Calculated properties

r²SCAN gives FeTa<sub>4</sub>Ge<sub>3</sub> (space group I4/mcm) a nearest neighbours (Fe–Fe) of 2.48 Å, a nearest neighbours (Ge–Ge) of 2.48 Å, a nearest neighbours (Fe–Ge) of 2.56 Å and a nearest neighbours (Ta–Ge) of 2.67 Å.

r²SCAN gives PIO<sub>4</sub> (space group C2/c) a field gradient Vzz (P) of 0.81 ×10²¹ V/m², a field gradient's asymmetry (P) of 0.28, a field gradient Vzz (I) of -221 ×10²¹ V/m², a field gradient's asymmetry (I) of 0.03, a quadrupole coupling size (I) of 3676 MHz and a highest NQR line (I) of 1103 MHz.